Crystal & Space group & Case & Functional & Density of electronic states g(E) within roughly 0.2 eV on either side of the Fermi level [states/eV per atom] & avg. Fermi velocity v$_F$ [10⁵ m/s] \\
\hline
Mo3Ru & P2/m & on the lattice of Mo3Ag & PBEsol & 1.184 & 3.720 \\